At the r2SCAN level, the neutral Cu vacancy (11-fold site) in Cu2 Te1 [No. 63] (supercell of 36 atoms) shows a N(E) within ~0.4 eV of E<sub>F</sub> of 0.406 states/eV per atom.
According to r2SCAN, Sc1 Se1 Zr1(110) surface [No. 129] (thickness t = 10.7 Å) has an E<sub>vac</sub> − E<sub>F</sub> of 3.71 eV.